Computed values

- slab model of the orthorhombic Pca21 ZrO2 (010) surface (free-standing, 6 cation layers), polar axis c, 2×1 cell, bare, doped with 2 Gd for Zr and 1 O vacancy per 54 Å² cell, dopants in the middle layers: r²SCAN+rVV10 (remark: not checked against measurements; the doped film is only metastable) dopant-induced mean bond-vector change of cation layer 1 (counted from each surface and averaged over both faces) 0.17 Å, dopant-induced mean bond-vector change of cation layer 2 (counted from each surface and averaged over both faces) 0.41 Å, dopant-induced mean bond-vector change of cation layer 3 (counted from each surface and averaged over both faces) 0.30 Å
- ZrC (space group Fm-3m), in shear on (110) along [1-10], other stresses relaxed: DFT (r2SCAN) (remark: past the first instability in r2SCAN) strain energy at 14% shear strain 134.1 meV per atom, strain energy at 17.5% shear strain 201.2 meV per atom, strain energy at 21% shear strain 275.8 meV per atom, strain energy at 24.5% shear strain 355.8 meV per atom, strain energy at 28% shear strain 439.1 meV per atom, strain energy at 31.5% shear strain 521.9 meV per atom
- GaN(10-10) with one NH2 on each top Ga and one H on each top N, after 6.1 NH2 per nm² are replaced by Cl, removal of one surface atom as GaCl3(g), 0.99 nm² cell: RPBE//r²SCAN+rVV10 (remark: not checked against measurements; an upper bound) lowest-energy removal cost among the sites examined, any ligands taken off the surface 3.79 eV
- SiMe3(NMe2) adsorbed on Ge(110), with one H on each top Ge atom, coverage 0.74 per nm², intact: RPBE-D3//r²SCAN+rVV10 (remark: not checked against measurements) E_ads (negative for stable adsorption) -0.43 eV
- a-In–Ga–Zn–O with cation ratio In:Ga:Zn = 2:1:3, O atom (bonded to 2 In and 1 Zn; to 2 In and 2 Zn without the defect; 3.75 Å from the defect) at interstitial H (charge -1; as a hydroxyl; nearest metals Zn at 2.1 Å, Zn at 2.3 Å, Zn at 2.4 Å, In at 2.5 Å and In at 2.7 Å): DFT (r2SCAN) (remark: such values missed their lab check; a learned potential made the glass; the structure isn't a minimum in HSE06; metals trap two of the electrons, and in HSE06 such forms are almost never as stable as charge +1; includes a lasting rearrangement of the glass) ¹⁷O C_Q 4.70 MHz, EFG asymmetry parameter η 0.67
- hexagonal La2O3 (space group P-3m1), Ge on La's site next to interstitial O, charge +2, spin 1/2, about C1 symmetry, nucleus: La with 7 O at 2.31 to 2.72 Å, 3.64 Å from the atom with the most spin: PBEsol on HSE06 geometries (remark: the isotropic part lacks core polarization) ¹³⁹La Fermi contact hyperfine coupling 6.44 MHz, anisotropic ¹³⁹La hyperfine coupling constant b (A∥ = a + 2b) 10.0 MHz
- initially unpassivated gold (100) surface with chlorine adsorbed to an areal density of 3.0 atoms/nm², removal of one surface atom as Au(g), 1.34 nm² cell: r²SCAN+rVV10 (remark: not checked against measurements; an upper bound) lowest-energy removal cost among the sites examined, any ligands taken off the surface 4.24 eV
- mono-Cl-terminated Si(100)-(2×1) (one Cl bonded to each dimer atom), etch step (*Ge)2(*SiCl)SiCl + Cl(g) → (*Ge)(*SiCl)SiCl2 + *Ge• (Cl• breaking the Si-Ge back bond, from the Si side; Ge in place of two of the site's Si neighbours), 1.18 nm² cell: r²SCAN+rVV10 (remark: this method missed its lab check on barriers; semilocal DFT tends to lower or remove radicals' barriers; the saddle covers only part of the step; the saddle may be that of another motion) intrinsic barrier from the adsorbed state 0.03 eV, largest cumulative energy rise between any state and a later one on the reaction pathway 0.03 eV
- CH2CN on the Al-terminated (100) surface of NiAl: RPBE//rev-vdW-DF2 (remark: the same calculation in rev-vdW-DF2 missed its lab check) formation energy E_f with respect to gaseous CH4, NH3 and H2 2.15 eV
- hydroxylated wurtzite ZnO(0001), with 5.6 bridging OH per nm², C atom (bonded to H and 2 C) of intact adsorbed hexafluoroacetylacetone (enol), coverage 0.92 per nm²: r²SCAN+rVV10 (remark: the slab has an unscreened polarization field; a bond of the surface opens) d(C–H) 1.08 Å, shortest C-C bond distance 1.35 Å, largest bonded C–C distance 1.51 Å, height relative to the topmost heavy atom of the surface before adsorption 2.0 Å
- Ga vacancy near the Si3N4/Al0.25Ga0.75N interface, polar faces, 5.8 Å into the Al0.25Ga0.75N from interface 1, the metal face, (0001), of Al0.25Ga0.75N against Si3N4, at a site bonded to 4 N: TASK (remark: one site in one model; a metastable level in HSE06; the defect moves or rebonds away from this site; a broken-symmetry spin state; the same calculation in HSE06 missed its lab check) ε(+2/+1) − E_VBM, Al0.25Ga0.75N 0.27 eV
- AlN (wurtzite), Mg content 16.7% and Hf content 16.7% of cation sites, (0001) film at +2% biaxial strain, one quasi-random Al32Mg8Hf8N48 cell, uniform polarization reversal through the layered hexagonal structure: r²SCAN+rVV10 transition-state cell volume normalized per cation site 20.83 Å³, c/a ratio at the transition state 1.338, calculated band gap (at the transition state) 1.3 eV